Computed values

Formula  Space group  Case  Theory  Remark  Result
monoclinic Pb₆S₂SeTe₃  No. 12  (001) biaxial strain, ε = +0.75%  DFT (PBEsol)  -  V/N 30.0 Å^3/atom
PdHF6  C2/m  -  PBEsol+DMFT  -  calculated electronic band gap 0.00 eV
rhombohedral C₄F₆  No. 166  under 3 GPa pressure  r2SCANh  -  calculated Eg^dir 7.274 eV
orthorhombic CuCo₅  No. 65  (100) biaxial strain, ε = +1.5%  DFT (r2SCAN)  -  magnetization M 1.55 μ_B/atom
orthorhombic Y₃TaO₇  No. 63  sheared by +4.5% between the [001] and [100] axes  rSCAN  -  calculated electronic band gap 4.00 eV
tetragonal Sr₂FeMoO₆  No. 123  -  PET-OMat-S (machine-learned potential)  -  lowest ω_opt(Γ) (< 0 if imaginary) -538.9 cm-1
monoclinic CdPb₄Se₃Te₂  No. 8  -  BEEF-vdW  -  ΔEf -0.49 eV per atom
RuIr3  Pm-3m  -  MS-B86bl  -  density of states N(E) averaged over approximately EF ± 0.2 eV 0.897 states/eV per atom
tetragonal MnFe₂PtNi₂  No. 99  (001) biaxial strain, ε = -1%  DFT (PBEsol)  doubtful  out-of-plane strain normal to (001) 0.990 %
rhombohedral CuAsS₂  No. 160  -  mBJ  -  calculated Eg^dir 0.975 eV
monoclinic LaRuGe₂  No. 11  -  MACE-MPA-0 (machine-learned potential)  -  bulk elastic modulus 102 GPa
orthorhombic Ta₄IrZn₃  No. 47  -  optB88-vdW  -  density of states N(E) averaged over approximately EF ± 0.2 eV 0.510 states/eV per atom
monoclinic ordered Sc₀.₆₂₅Ga₀.₃₇₅N  No. 10  -  PET-OMat-S (machine-learned potential)  -  V/N 10.9 Å^3/atom
Ca5MgTe5S  Cm  -0.75% biaxial strain in the (100) plane  evGW0@r2SCAN  -  calculated Eg^dir 3.626 eV
monoclinic Ba₂Si₃O₈  No. 4  +1.5% biaxial (001) strain at constant perpendicular cell length  DFT (PBEsol)  -  calculated electronic band gap 4.51 eV
rhombohedral ordered Mg₀.₅Zn₀.₅TaPt₂  No. 166  -  r2SCAN+SOC  -  density of states N(E) averaged over approximately EF ± 0.2 eV 0.586 states/eV per atom
trigonal SrTlO₆I  No. 149  -  hybrid DFT (HSE06)  -  lattice constant a 5.507 Å; length of lattice vector c 5.238 Å; ρ 6.216 g/cm³
orthorhombic SrCaSnP₂  No. 36  -  PET-MAD-S 1.6 (machine-learned potential)  -  Hill-averaged shear modulus GH 23.12 GPa; Hill-averaged Young's modulus 59.05 GPa; Poisson's ratio (Hill) 0.277; vL (polycrystal) 4.438 km/s; S-wave velocity of the polycrystalline material 2.465 km/s; θD from elastic constants 272.8 K
SrAg2Pb2  P4/nmm  -  DFT (r2SCAN)  -  ρ 8.628 g/cm³; mean NN distance 2.988 Å; lattice constant a 4.814 Å; length of lattice vector c 11.92 Å; average distance from the Pb site to its first coordination shell 2.877 Å
rhombohedral BaMgAgGa  No. 160  uniaxially strained by +3.6% along [0001]  PET-OMAD-S (machine-learned potential)  -  elastic strain energy 4.133 meV/atom; uniaxial tensile stress (negative in compression) 1.346 GPa
tetragonal Zn₂PbSe₄  No. 121  -  DFT (r2SCAN)  -  Hill-averaged shear modulus GH 19.79 GPa; Hill-averaged Young's modulus 49.89 GPa; elastic constant C11 48.59 GPa; elastic constant C12 26.58 GPa; elastic constant C13 26.82 GPa
trigonal ordered SnS₁.₅Se₀.₂₅Te₀.₂₅  No. 156  -  rev-vdW-DF2  -  calculated electronic band gap 0.00 eV
beta-InSe  P63/mmc  at 0.5 GPa  HSE06+D3  -  V/N 29.5 Å^3/atom
orthorhombic TaV₃Pd₄  No. 42  -  DFT (r2SCAN)  -  length of lattice vector c 12.03 Å; ρ 10.66 g/cm³; mean NN distance 2.603 Å